{"compound": "Sn3S2Se4", "space_group": "Cm", "method": "r2SCAN", "hole conductivity effective mass (directional harmonic mean) [m_e]": 0.621}
{"compound": "Bi3Sb3SeTe8", "space_group": "#1", "method": "HSE06", "remark": "doubtful: differences from other cells or methods may come from unequal k-meshes, smearings or other settings", "calculated widest gap in the density of states around EF [eV]": 0.372, "calculated gap between the highest occupied and lowest unoccupied levels [eV]": 0.372}
{"compound": "strontianite (SrCO3)", "method": "r2SCAN", "remark": "doubtful: it includes the strain energy of another functional's geometry", "heat of formation [eV per atom]": -2.49, "measured": "formation enthalpy -1218.4 kJ/mol, or -2.5255 eV/atom (298 K)"}
{"compound": "PdSb2", "space_group": "#205", "system": "Ge_Sb, 12.5% Ge doping", "method": "r2SCAN+rVV10", "average DOS within approximately ±0.4 eV of the Fermi level [states/eV per atom]": 0.362}
{"compound": "Fe4Co3Ni", "space_group": "P4/mmm", "method": "EAM (force field)", "bulk modulus [GPa]": 171}
{"compound": "AlGaIn2N4(11-20)", "space_group": "#156", "system": "8.4 Å thick film", "method": "LDA", "IP [eV]": 5.68}
{"compound": "HfTa2ZrSi4", "space_group": "Pmm2", "system": "Nb substituting for Ta (site 1 of 2), under +2% of biaxial strain in the (001) plane ({10-10} on the underlying hexagonal axes), 25% Nb", "method": "PBE", "unit cell dimension a [Å]": 3.107, "b [Å]": 8.723, "length of lattice vector c [Å]": 5.109, "average distance from the dopant site to its 12 nearest neighbors [Å]": 2.882, "ΔV_atom/V_atom [%]": -0.172}
{"compound": "Al5P4As(100)", "space_group": "#82", "system": "13.1 Å thick film", "method": "PBEsol", "average distance from each atom to its closest neighbor [Å]": 2.352, "extent of the slab's atomic coordinates along the surface normal [Å]": 12.26, "closest atom–atom distance [Å]": 2.299}
{"compound": "Al2GaIn2As5(11-20)", "space_group": "#160", "system": "8.4 Å thick film", "method": "PBE", "average distance from each atom to its closest neighbor [Å]": 2.522, "extent of the slab's atomic coordinates along the surface normal [Å]": 7.272, "closest atom–atom distance [Å]": 2.457}
{"compound": "Al4Sb3As", "space_group": "P-43m", "system": "Ge substituting for Sb, 1 in 12", "method": "PBEsol", "energy of substitution [eV]": 0.75}
{"compound": "B2 AlRh(110)", "system": "12.7 Å thick film", "method": "optB86b-vdW", "remark": "doubtful: it includes the strain energy of another functional's geometry", "surface energy σ [J/m²]": 2.10}
{"compound": "Si3CGe2", "space_group": "Cm", "method": "PBE", "unit cell dimension a [Å]": 15.84, "b [Å]": 3.637, "length of lattice vector c [Å]": 7.385}